Calculations on orthorhombic CaLaCr2O6 in #31 with r2SCAN+U shifted to the HSE06 gap yield a refractive index for 589 nm light polarised parallel to the a-axis of 2.05, a refractive index n_b at 589 nm of 0.81 and a refractive index n in the crystallographic c direction at λ = 589 nm of 0.83.
With r2SCAN+U shifted to the HSE06 gap, we obtain for orthorhombic MgCr2O(PO4)2 in #62 a refractive index for 589 nm light polarised parallel to the a-axis of 1.82, a refractive index n_b at 589 nm of 1.82 and a refractive index n in the crystallographic c direction at λ = 589 nm of 1.77.
Calculations on triclinic C17H17FO2 in #2 with r2SCAN+rVV10 shifted to the HSE06 gap yield a principal index of refraction at λ = 589 nm with vibration direction 29° from c of 1.60, a real part of the refractive index at 589 nm with the electric field 29° off the a axis of 1.80 and a n(589 nm) at 4° from the b axis of 1.90.
Calculations on Y6RuBr10 in P-1 with r2SCAN+rVV10 shifted to the HSE06 gap yield a real part of the refractive index at 589 nm with the electric field 18° off the a axis of 2.49, a n(589 nm) at 34° from the b axis of 2.63 and a refractive index at 589 nm nearly normal to the ab plane of 2.70.
Calculations on monoclinic HgCdPCl2 in #12 with r2SCAN+rVV10 shifted to the HSE06 gap yield a principal index of refraction at λ = 589 nm with vibration direction 47° from c of 2.35, a real part of the refractive index at 589 nm with the electric field 21° off the a axis of 2.51 and a refractive index n_b at 589 nm of 2.58.
Calculations on orthorhombic MnSc2NpO8 in #65 with r2SCAN shifted to the HSE06 gap yield a refractive index for 589 nm light polarised parallel to the a-axis of 2.49, a refractive index n_b at 589 nm of 2.22 and a refractive index n in the crystallographic c direction at λ = 589 nm of 2.61.
With r2SCAN+rVV10 shifted to the HSE06 gap, we obtain for monoclinic C2H6CdO6 in #14 a principal index of refraction at λ = 589 nm with vibration direction 42° from c of 1.53, a refractive index n_b at 589 nm of 1.53 and a real part of the refractive index at 589 nm with the electric field 35° off the a axis of 1.61.
With r2SCAN+rVV10 shifted to the HSE06 gap, we obtain for orthorhombic CsCoNpSe3 in #63 a refractive index for 589 nm light polarised parallel to the a-axis of 2.86, a refractive index n_b at 589 nm of 2.50 and a refractive index n in the crystallographic c direction at λ = 589 nm of 2.35.
With r2SCAN+U shifted to the HSE06 gap, we obtain for trigonal K3LiCr2Cl9 in #164 a refractive index at 589 nm (E ⊥ c) of 1.56 and a refractive index n in the crystallographic c direction at λ = 589 nm of 1.37.
With r2SCAN+U+rVV10 shifted to the HSE06 gap, we obtain for tetragonal Ba2FeO3Br in #129 a refractive index at 589 nm (E ⊥ c) of 2.10 and a refractive index n in the crystallographic c direction at λ = 589 nm of 2.07.
Calculations on Ge3SiO8 in P3221 with r2SCAN shifted to the HSE06 gap yield a refractive index at 589 nm (E ⊥ c) of 1.65 and a refractive index n in the crystallographic c direction at λ = 589 nm of 1.66.
With r2SCAN+rVV10 shifted to the HSE06 gap, we obtain for C22H16CuN10O6 in P-1 a principal index of refraction at λ = 589 nm with vibration direction 47° from c of 1.57, a n(589 nm) at 30° from the b axis of 2.00 and a real part of the refractive index at 589 nm with the electric field 32° off the a axis of 2.09.
With r2SCAN+rVV10 shifted to the HSE06 gap, we obtain for monoclinic CsRbCuBr4 in #11 a refractive index n_b at 589 nm of 1.46, a real part of the refractive index at 589 nm with the electric field 32° off the a axis of 1.93 and a principal index of refraction at λ = 589 nm with vibration direction 44° from c of 2.07.
Calculations on CsHgPuSe3 in Cmcm with r2SCAN+rVV10 shifted to the HSE06 gap yield a refractive index for 589 nm light polarised parallel to the a-axis of 2.91, a refractive index n_b at 589 nm of 2.45 and a refractive index n in the crystallographic c direction at λ = 589 nm of 2.86.
Calculations on monoclinic BaInF5 in #15 with r2SCAN shifted to the HSE06 gap yield a principal index of refraction at λ = 589 nm with vibration direction 3° from c of 1.43, a refractive index n_b at 589 nm of 1.43 and a refractive index at 589 nm nearly normal to the bc plane of 1.44.
Calculations on rhombohedral LaTiO3 in #167 with r2SCAN+U shifted to the HSE06 gap yield a refractive index at 589 nm (E ⊥ c) of 2.42 and a refractive index n in the crystallographic c direction at λ = 589 nm of 2.56.
With r2SCAN shifted to the HSE06 gap, we obtain for Zn2TeF8 in C2/m a refractive index at 589 nm nearly normal to the ab plane of 1.70, a refractive index n_b at 589 nm of 1.73 and a real part of the refractive index at 589 nm with the electric field 9° off the a axis of 1.74.
Calculations on rhombohedral Pb3MgCl8 in #166 with r2SCAN+rVV10 shifted to the HSE06 gap yield a refractive index at 589 nm (E ⊥ c) of 2.06 and a refractive index n in the crystallographic c direction at λ = 589 nm of 1.94.
Calculations on monoclinic NiPd2F8 in #12 with r2SCAN+U shifted to the HSE06 gap yield a refractive index at 589 nm nearly normal to the bc plane of 2.05, a n(589 nm) at 4° from the b axis of 2.08 and a refractive index n in the crystallographic c direction at λ = 589 nm of 2.95.
Calculations on tetragonal HoZnAsO in #129 with r2SCAN shifted to the HSE06 gap yield a refractive index at 589 nm (E ⊥ c) of 3.51 and a refractive index n in the crystallographic c direction at λ = 589 nm of 3.18.
Calculations on NiNF in P-3m1 with r2SCAN+rVV10 shifted to the HSE06 gap yield a refractive index at 589 nm (E ⊥ c) of 3.03 and a refractive index n in the crystallographic c direction at λ = 589 nm of 3.00.
With r2SCAN shifted to the HSE06 gap with spin–orbit coupling, we obtain for triclinic Bi4V2O11 in #1 a principal index of refraction at λ = 589 nm with vibration direction 23° from c of 2.18, a n(589 nm) at 20° from the b axis of 2.20 and a real part of the refractive index at 589 nm with the electric field 35° off the a axis of 2.28.
With r2SCAN+U shifted to the HSE06 gap, we obtain for triclinic Co(PO4)(OH) in #2 a principal index of refraction at λ = 589 nm with vibration direction 34° from c of 2.71, a n(589 nm) at 49° from the b axis of 2.82 and a n(589 nm) at 42° from the b axis of 3.44.
With r2SCAN shifted to the HSE06 gap, we obtain for SrRhF6 in R-3 a refractive index at 589 nm (E ⊥ c) of 1.69 and a refractive index n in the crystallographic c direction at λ = 589 nm of 1.76.
Calculations on rhombohedral BaNb2O3(PO4)2 in #167 with r2SCAN shifted to the HSE06 gap yield a refractive index at 589 nm (E ⊥ c) of 1.97 and a refractive index n in the crystallographic c direction at λ = 589 nm of 1.96.
Calculations on RbTiF5 in Imma with r2SCAN shifted to the HSE06 gap yield a refractive index for 589 nm light polarised parallel to the a-axis of 1.44, a refractive index n_b at 589 nm of 1.53 and a refractive index n in the crystallographic c direction at λ = 589 nm of 1.53.
Calculations on triclinic C12H38CuN16O12 in #2 with r2SCAN+rVV10 shifted to the HSE06 gap yield a n(589 nm) at 28° from the b axis of 1.63, a refractive index at 589 nm nearly normal to the ab plane of 1.70 and a real part of the refractive index at 589 nm with the electric field 13° off the a axis of 1.81.
Calculations on monoclinic ErYCl3 in #12 with r2SCAN+rVV10 shifted to the HSE06 gap yield a refractive index n_b at 589 nm of 2.45, a refractive index for 589 nm light polarised parallel to the a-axis of 1.70 and a refractive index along c* at a wavelength of 589 nm of 2.66.
Calculations on monoclinic NaFeS2 in #12 with r2SCAN+rVV10 shifted to the HSE06 gap yield a refractive index at 589 nm nearly normal to the ab plane of 2.41, a real part of the refractive index at 589 nm with the electric field 4° off the a axis of 2.61 and a refractive index n_b at 589 nm of 2.86.
Calculations on AgBrF3 in P1 with r2SCAN+rVV10 shifted to the HSE06 gap yield a n(589 nm) at 35° from the b axis of 2.64, a real part of the refractive index at 589 nm with the electric field 43° off the a axis of 1.76 and a principal index of refraction at λ = 589 nm with vibration direction 5° from c of 2.70.
Calculations on monoclinic PbTcBr6 in #12 with r2SCAN+rVV10 shifted to the HSE06 gap yield a refractive index at 589 nm nearly normal to the bc plane of 2.33, a refractive index n_b at 589 nm of 2.36 and a principal index of refraction at λ = 589 nm with vibration direction 3° from c of 2.81.
Calculations on monoclinic CaYBiSe4 in #10 with r2SCAN+rVV10 shifted to the HSE06 gap yield a principal index of refraction at λ = 589 nm with vibration direction 8° from c of 2.89, a refractive index at 589 nm nearly normal to the bc plane of 3.10 and a refractive index n_b at 589 nm of 3.16.